First-principles data

HSE06 predicts that KRb3Li2Bi2 (Pm) has a calculated band gap of 0.80 eV.

HISS predicts that Cr2Ta2C3 (C2/m) has a bulk modulus of 284 GPa.

HSE12 gives Ta4CuPtAl4 (Amm2) a density of states within about 0.2 eV of the Fermi level of 0.403 states/eV per atom.

r²SCAN gives GaSnSb (P-3m1) a density of 5.485 g/cm³, a mean distance to the nearest neighbour of 2.653 Å, a lattice constant a of 4.463 Å, a lattice constant c of 10.89 Å and a mean distance from the Sn site to its 4 nearest neighbours of 2.784 Å.